formula	case	theory	remark	result
O vacancy plus added H and F near the interface between amorphous HfO₂ and the amorphous SiO₂ beneath it	distance from interface 1 into the amorphous HfO₂: 0.3 Å	TASK	one site in one model; shallow levels aren't counted	stable defect charge at EF − EV = 0, with EV that of a-HfO₂ 2 e; stable charge state at the CBM of amorphous HfO₂ -2 e
gallium(III) phosphide	P-vacancy-assisted migration of P-site As, path: the lowest for long-range travel, charge -1	r²SCAN	not checked against measurements	migration barrier 2.58 eV
gaseous Ga(vinyl)2	name: divinylgallium	binary-encounter-Bethe (BEB) theory on Hartree-Fock orbitals with an ωB97M-V threshold	this method missed its lab check	total electron-impact ionization cross section at the peak 13.1 Å²
bare monoclinic HfO2(-111)	F atom (in F5W; bonded to W, and to Hf of the surface; F-W 2.13 Å, F-surface Hf 2.17 Å) of the adsorbed product of the step WF6 → WF5* + F*, coverage 0.76 per nm²	r2SCAN on r2SCAN+rVV10 geometries	the product may have lower forms	initial-state Bader charge of F (no core hole) -0.72 e; atoms-in-molecules (AIM) charge on F with the core vacancy present and its charge counted -0.01 e; Bader electrons gained by the adsorbate upon core-hole creation (overestimates the charge transfer) 0.26